YOF in P21/c, N on O's site by r2SCAN with HSE06 band edges → free-to-bound emission linewidth at 300 K (electron capture in charge state 0) 0.70 eV
orthorhombic SrSc2S4 in #62, point defect Sc_Sr by r2SCAN with HSE06 band edges (remark: further charges may be stable) → full width at half maximum of the emission band at 300 K for hole capture at charge 0 0.34 eV
orthorhombic BaRh2Ge4S6 in #61, point defect V_Rh by r2SCAN with HSE06 band edges → free-to-bound emission linewidth at 300 K (electron capture in charge state 0) 0.30 eV
monoclinic BaB2Se4 in #9, point defect Be_B, Wyckoff position 4a (0.08, 0.48, 0.91) by r2SCAN+rVV10 with HSE06 band edges (remark: further charges may be stable) → free-to-bound emission linewidth at 300 K (electron capture in charge state 0) 0.48 eV
K2AgAs3Se6 in P21/c, Ho-for-Ag substitution by r2SCAN+rVV10 with HSE06 band edges (remark: further charges may be stable) → free-to-bound emission linewidth at 300 K (electron capture in charge state +2) 0.41 eV
orthorhombic perovskite yttrium scandate, point defect F_O, Wyckoff 4c, x = 0.44, y = 0.25, z = 0.63 by r2SCAN with HSE06 band edges (remark: further charges may be stable) → full width at half maximum of the emission band at 300 K for hole capture at charge 0 0.65 eV
orthorhombic ordered Ba0.75Sr0.25O in #65, point defect N_O, Wyckoff position 4h (0.26, 0, 0.5) by r2SCAN with HSE06 band edges → full width at half maximum of the emission band at 300 K for hole capture at charge -1 0.52 eV
monoclinic ordered Ga0.75Al0.25N in #6, point defect V_N, Wyckoff position 1a (0.88, 0, 0.67) by r2SCAN with HSE06 band edges (remark: further charges may be stable) → full width at half maximum of the emission band at 300 K for hole capture at charge 0 0.50 eV
cubic ordered In0.75Al0.25Sb in #215, point defect V_Al by r2SCAN+rVV10 with HSE06 band edges → free-to-bound emission linewidth at 300 K (electron capture in charge state -2) 0.17 eV
monoclinic IrV3O9 in #15, vanadium-on-iridium antisite defect by r2SCAN with HSE06 band edges (remark: further charges may be stable) → free-to-bound emission linewidth at 300 K (electron capture in charge state +1) 0.30 eV
monoclinic silicon arsenide, point defect V_Si, 4i site at (0.37, 0, 0.59) by r2SCAN+rVV10 with HSE06 band edges (remark: further charges may be stable) → full width at half maximum of the emission band at 300 K for hole capture at charge -2 0.30 eV
monoclinic bismuth(III) oxide in #14, point defect Sn_Bi, 4e site (0.21, 0.59, 0.07) by r2SCAN with HSE06 band edges → free-to-bound emission linewidth at 300 K (electron capture in charge state 0) 0.59 eV